Simulation summary

Q: What does r2SCAN+rVV10 give for the reaction AlHMe2 → C2H6Al* + H* (by C-H scission, on the surface's metal atoms; AlHMe2 = hydridodimethylaluminium) on bare TiN(100) (1.16 nm² cell)?
A: The QTAIM charge of the reacting Ti atom at the transition state is 1.87 e, the QTAIM charge of the reacting C atom at the transition state is -1.06 e and the QTAIM charge of the reacting H atom at the transition state is -0.26 e.